{"formula": "CaPt3Ga4", "sg": "P4/mmm, No. 123", "xc": "DFT (r2SCAN)", "mean atoms-in-molecules (AIM) charge on Ca [e]": 1.47, "mean atoms-in-molecules (AIM) charge on Pt [e]": -1.36, "mean atoms-in-molecules (AIM) charge on Ga [e]": 0.65}
{"formula": "Sm2Al3Ge4", "sg": "Cmce, No. 64", "xc": "DFT (r2SCAN)", "G-modulus [GPa]": 44.0, "elastic modulus [GPa]": 112, "transverse contraction ratio": 0.27, "mass density [g/cm³]": 6.29, "bulk modulus B [GPa]": 79.9, "A^U": 0.42}
{"formula": "Ba3Sr3Ag4", "sg": "Amm2, No. 38", "xc": "DFT (r2SCAN)", "worst-axis ρ_0λ [×10⁻¹⁶ Ω m²]": 41.9}
{"formula": "LiLa2PdO6", "sg": "P21/c, No. 14", "xc": "DFT (r2SCAN)", "μ_Pd [μB]": 0.27}
{"formula": "Sc2VRh5B2", "sg": "P4/mbm, No. 127", "xc": "DFT (r2SCAN)", "NN Rh–B separation [Å]": 2.18, "NN V–Rh separation [Å]": 2.63, "NN Sc–B separation [Å]": 2.66}
{"formula": "Sr2MnPt3Sb4", "sg": "P-4m2, No. 115", "xc": "DFT (r2SCAN)", "absolute value of the spin moment μ_S at the Mn site (SOC included) [μB]": 4.10, "spin contribution to the total magnetic moment with SOC [μB per formula unit]": 4.27}
{"formula": "RbCdNpTe3", "sg": "P21/m, No. 11", "xc": "r²SCAN+rVV10 shifted to the HSE06 gap", "n(0)": 2.55, "electronic part of the relative permittivity (ε_el)": 6.51, "refractive index at 589 nm": 3.13, "Δn (long-wavelength limit)": 0.296, "Δn at 589 nm": 0.789, "direct optical absorption onset E_onset at 1 μm⁻¹ [eV]": 1.67}
{"formula": "C12H13N3O4S", "sg": "P-1, No. 2", "xc": "r²SCAN+rVV10", "mean atoms-in-molecules (AIM) charge on C [e]": 0.34, "mean atoms-in-molecules (AIM) charge on H [e]": 0.11, "mean atoms-in-molecules (AIM) charge on O [e]": -0.83, "mean atoms-in-molecules (AIM) charge on N [e]": -0.73, "mean atoms-in-molecules (AIM) charge on S [e]": 0.01}